Calculated properties

* hcp elemental magnesium [No. 194]: PBEsol ab-plane ρ × λ 9.753 10⁻¹⁶ Ω m², c-axis resistivity–mean free path product 8.972 10⁻¹⁶ Ω m², isotropic Poisson ratio (VRH) 0.273, longitudinal acoustic velocity (polycrystalline average) 5.985 km s⁻¹, S-wave velocity of the polycrystalline material 3.346 km s⁻¹, θ_D from elastic constants 392.6 K; vs expt.: Poisson's ratio 0.3 (acoustic wave velocities), longitudinal speed of sound 5790 m/s (ultrasonic), transverse speed of sound 3153 m/s, or 3.153 km/s (hcp, polycrystal), Debye temperature 320 K (calorimetric, from Cv measurements)
* calcium subnitride (Ca2N) [No. 166], at 2 GPa: PBEsol ab-plane ρ × λ 21.09 10⁻¹⁶ Ω m², c-axis resistivity–mean free path product 195.5 10⁻¹⁶ Ω m²
* rock salt columbium carbide, +2% biaxial strain in the (001) plane: PBE ab-plane ρ × λ 7.397 10⁻¹⁶ Ω m², c-axis resistivity–mean free path product 7.257 10⁻¹⁶ Ω m², elastic strain energy 19.16 meV per atom, direction-averaged in-plane stress σ_ip (positive for tension) 13.16 GPa
* Ag-Ir compound Ag3Ir [No. 187]: PBEsol ab-plane ρ × λ 6.988 10⁻¹⁶ Ω m², c-axis resistivity–mean free path product 14.89 10⁻¹⁶ Ω m²
* β-Sn [I41/amd], +0.8% biaxial strain in the (001) plane: r2SCAN ab-plane ρ × λ 8.274 10⁻¹⁶ Ω m², c-axis resistivity–mean free path product 9.600 10⁻¹⁶ Ω m², direction-averaged in-plane stress σ_ip (positive for tension) 0.646 GPa
* Au-Cu-In compound AuCuIn2 [No. 164]: LDA ab-plane ρ × λ 8.152 10⁻¹⁶ Ω m², c-axis resistivity–mean free path product 8.500 10⁻¹⁶ Ω m²
* Cu-Rh-Ag compound Cu2RhAg [No. 156], on the lattice of Ru2RhAg: PBEsol ab-plane ρ × λ 6.915 10⁻¹⁶ Ω m², c-axis resistivity–mean free path product 14.02 10⁻¹⁶ Ω m²
* hcp elemental lithium [No. 194]: WC ab-plane ρ × λ 9.371 10⁻¹⁶ Ω m², c-axis resistivity–mean free path product 9.915 10⁻¹⁶ Ω m²
* Ta-W compound TaW2 [No. 164]: PBEsol ab-plane ρ × λ 8.629 10⁻¹⁶ Ω m², c-axis resistivity–mean free path product 8.532 10⁻¹⁶ Ω m²
* hafnium niobium nitride (HfNbN) [No. 129]: PBEsol ab-plane ρ × λ 10.75 10⁻¹⁶ Ω m², c-axis resistivity–mean free path product 17.34 10⁻¹⁶ Ω m², isotropic Poisson ratio (VRH) 0.285, longitudinal acoustic velocity (polycrystalline average) 5.711 km s⁻¹, S-wave velocity of the polycrystalline material 3.132 km s⁻¹, θ_D from elastic constants 433.5 K
* TaNbSi [P3m1]: PBE ab-plane ρ × λ 12.09 10⁻¹⁶ Ω m², c-axis resistivity–mean free path product 17.45 10⁻¹⁶ Ω m²
* hafnium molybdenum silicide (HfMoSi4) [No. 123]: PBEsol ab-plane ρ × λ 12.52 10⁻¹⁶ Ω m², c-axis resistivity–mean free path product 29.82 10⁻¹⁶ Ω m², isotropic Poisson ratio (VRH) 0.196, longitudinal acoustic velocity (polycrystalline average) 6.919 km s⁻¹, S-wave velocity of the polycrystalline material 4.256 km s⁻¹, θ_D from elastic constants 574.2 K
* rock-salt LaS [Fm-3m], -2.4% biaxial strain in the (001) plane, other dimensions held: PBE ab-plane ρ × λ 10.76 10⁻¹⁶ Ω m², c-axis resistivity–mean free path product 11.59 10⁻¹⁶ Ω m², elastic strain energy 22.44 meV per atom, direction-averaged in-plane stress σ_ip (positive for tension) -6.190 GPa
* iridium (Ir), +3% biaxial strain in the (001) plane: r2SCAN ab-plane ρ × λ 3.662 10⁻¹⁶ Ω m², c-axis resistivity–mean free path product 4.143 10⁻¹⁶ Ω m², elastic strain energy 50.35 meV per atom, direction-averaged in-plane stress σ_ip (positive for tension) 17.90 GPa
* AlB2-type lutetium diboride: r2SCAN ab-plane ρ × λ 10.38 10⁻¹⁶ Ω m², c-axis resistivity–mean free path product 12.46 10⁻¹⁶ Ω m²
* HfNbN2 [P-6m2], on the lattice of HfWN2: r2SCAN ab-plane ρ × λ 10.44 10⁻¹⁶ Ω m², c-axis resistivity–mean free path product 26.80 10⁻¹⁶ Ω m²
* hcp Y [P63/mmc], at 1.5 GPa: BLYP ab-plane ρ × λ 12.86 10⁻¹⁶ Ω m², c-axis resistivity–mean free path product 5.655 10⁻¹⁶ Ω m²
* B2 CdAg, -1.2% uniaxial strain along [111]: LDA ab-plane ρ × λ 8.796 10⁻¹⁶ Ω m², c-axis resistivity–mean free path product 8.703 10⁻¹⁶ Ω m², elastic strain energy 1.690 meV per atom, applied uniaxial stress (σ > 0 for tension) -2.477 GPa
* tantalum vanadium carbide (TaVC2) [No. 160]: PBE ab-plane ρ × λ 10.36 10⁻¹⁶ Ω m², c-axis resistivity–mean free path product 13.16 10⁻¹⁶ Ω m²
* Ni-Cu-Al compound NiCuAl3 [No. 156]: PBEsol ab-plane ρ × λ 13.17 10⁻¹⁶ Ω m², c-axis resistivity–mean free path product 18.00 10⁻¹⁶ Ω m², isotropic Poisson ratio (VRH) 0.225, longitudinal acoustic velocity (polycrystalline average) 7.142 km s⁻¹, S-wave velocity of the polycrystalline material 4.256 km s⁻¹, θ_D from elastic constants 582.8 K
* NbVCN [No. 160]: r2SCAN ab-plane ρ × λ 7.892 10⁻¹⁶ Ω m², c-axis resistivity–mean free path product 16.58 10⁻¹⁶ Ω m²
* diplatinum silicide (Pt2Si) [No. 139], -0.5% biaxial strain in the (001) plane: PBEsol ab-plane ρ × λ 17.04 10⁻¹⁶ Ω m², c-axis resistivity–mean free path product 6.233 10⁻¹⁶ Ω m², elastic strain energy 0.887 meV per atom, direction-averaged in-plane stress σ_ip (positive for tension) -1.827 GPa
* NbSiC2 [No. 115]: r2SCAN ab-plane ρ × λ 8.641 10⁻¹⁶ Ω m², c-axis resistivity–mean free path product 12.82 10⁻¹⁶ Ω m²
* tungsten titanium carbide (WTiC) [No. 160]: PBEsol ab-plane ρ × λ 13.46 10⁻¹⁶ Ω m², c-axis resistivity–mean free path product 12.67 10⁻¹⁶ Ω m²
* platinum tin oxide (PtSnO2) [No. 166]: PBEsol ab-plane ρ × λ 10.43 10⁻¹⁶ Ω m², c-axis resistivity–mean free path product 46.11 10⁻¹⁶ Ω m², isotropic Poisson ratio (VRH) 0.412, longitudinal acoustic velocity (polycrystalline average) 4.021 km s⁻¹, S-wave velocity of the polycrystalline material 1.552 km s⁻¹, θ_D from elastic constants 215.0 K
* Ag-Cu-Al compound AgCuAl [No. 156], on the lattice of NiCuAl: PBEsol ab-plane ρ × λ 8.838 10⁻¹⁶ Ω m², c-axis resistivity–mean free path product 8.376 10⁻¹⁶ Ω m²
* Pt-Cu compound PtCu3 [No. 221], +1.2% uniaxial strain along [001]: r2SCAN ab-plane ρ × λ 8.695 10⁻¹⁶ Ω m², c-axis resistivity–mean free path product 9.073 10⁻¹⁶ Ω m², elastic strain energy 0.535 meV per atom, applied uniaxial stress (σ > 0 for tension) 1.215 GPa
* hexagonal nickel monoantimonide, at 20 GPa: r2SCAN ab-plane ρ × λ 9.688 10⁻¹⁶ Ω m², c-axis resistivity–mean free path product 10.45 10⁻¹⁶ Ω m²
* α-molybdenum diboride: PBE+rVV10L ab-plane ρ × λ 5.546 10⁻¹⁶ Ω m², c-axis resistivity–mean free path product 4.672 10⁻¹⁶ Ω m²
* tantalum vanadium nitride (Ta2VN3) [No. 189]: PBEsol ab-plane ρ × λ 25.70 10⁻¹⁶ Ω m², c-axis resistivity–mean free path product 24.08 10⁻¹⁶ Ω m², isotropic Poisson ratio (VRH) 0.260, longitudinal acoustic velocity (polycrystalline average) 6.986 km s⁻¹, S-wave velocity of the polycrystalline material 3.978 km s⁻¹, θ_D from elastic constants 598.0 K
* α-Ti [P63/mmc]: PBEsol ab-plane ρ × λ 12.39 10⁻¹⁶ Ω m², c-axis resistivity–mean free path product 9.826 10⁻¹⁶ Ω m²
* hexagonal close-packed lutecium: r2SCAN ab-plane ρ × λ 15.46 10⁻¹⁶ Ω m², c-axis resistivity–mean free path product 5.897 10⁻¹⁶ Ω m²